We ran PET-OMat-S+D3(BJ) (machine-learned potential) on Hf2Pd2GaBi in P-4m2 and found that its lowest optical-branch frequency at the BZ center (negative for an imaginary mode) is 91.05 1/cm.